* a shorted capacitor of tetragonal (P4mm) PbTiO3 (001) on SrO-ended SrRuO3(001) and under SrO-ended SrMoO3(001), 17 cation planes thick, ending in TiO2, cubic perovskite SrRuO3 and cubic perovskite SrMoO3 strained to fit the film, abrupt single-domain model, polarized away from the top interface, reached by spontaneous reversal from the opposite polarity, planes counted from the interface that the polarization points away from: r2SCAN+rVV10 (remark: not checked against measurements) average cation Bader charge in cation layer 13 2.30 e, average cation Bader charge in cation layer 14 1.43 e, average cation Bader charge in cation layer 15 2.30 e, average cation Bader charge in cation layer 16 1.43 e, average cation Bader charge in cation layer 17 2.27 e